Computed values

* Si(110) with adsorbed H covering the rest of the surface, cell's unreacted Si-H bonds (9, held in place) around the step SiH4(g) → SiH3* + H* (at two bonded surface atoms (bare Ge and bare Ge)), 1.3 nm² supercell: PBEsol Born charges (remark: not checked against measurements; rough, from few k-points) total infrared stretching intensity before the reaction step, polarised perpendicular to the surface 66 km/mol